compound	symmetry	functional	remark	energy of mixing ΔE_mix (reference states: InSb and InN, both in space group F-43m) [meV/atom]
In2SbN	P-4m2	PBE	doubtful: it includes the strain energy of another functional's geometry	311.8